{"compound": "CoCu2SiSe4", "space_group": "#42", "method": "HSE06", "magnetic moment [μ_B/atom]": 0.0}
{"compound": "Au3BaB2", "space_group": "#191", "method": "PET-MAD-S 1.6 (machine-learned potential)", "V/N [Å³/atom]": 17}
{"compound": "ordered Hf1.75Zr0.25Al", "space_group": "#8", "method": "HISS", "density of states N(E) averaged over approximately EF ± 0.4 eV [states/eV per atom]": 0.386, "mixing energy relative to Zr2Al and Hf2Al in the P-62m structure [meV per atom]": 2.866}
{"compound": "L21 AlCo2Ta", "method": "PBEsol", "ΔEf [eV per atom]": -0.5}
{"compound": "Bi3AsS6", "space_group": "R3m", "method": "MACE-MPA-0+D3(BJ) (machine-learned potential)", "remark": "without LO-TO splitting", "highest Γ-point phonon frequency [cm-1]": 328}
{"compound": "NiNb", "space_group": "#123", "method": "TPSS", "density of states N(E) averaged over approximately EF ± 0.2 eV [states/eV per atom]": 0.942, "average band velocity magnitude at EF [10⁵ m/s]": 4.449}
{"compound": "ordered Sc0.5In0.25Al0.25N", "space_group": "#6", "method": "PBEsol", "incompressibility [GPa]": 142}
{"compound": "Al2AgKS4", "space_group": "#121", "method": "PBEsol", "CBM effective mass [m_e]": 0.27}
{"compound": "HgAgCuSiTe4", "space_group": "#82", "method": "PET-OMat-S (machine-learned potential)", "V/N [Å³/atom]": 31}
{"compound": "ScCaNaF6", "space_group": "#143", "method": "SevenNet-0 (machine-learned potential)", "remark": "without LO-TO splitting", "highest Γ-point phonon frequency [cm-1]": 421}
{"compound": "Ti7Sc", "space_group": "#187", "method": "LDA", "density of states N(E) averaged over approximately EF ± 0.4 eV [states/eV per atom]": 1.141, "ΔH_mix from the P63/mmc end members Ti and Sc [meV per atom]": 23.54}
{"compound": "MgCa2H6", "space_group": "#164", "method": "DSH", "calculated direct gap Eg,dir [eV]": 4.430}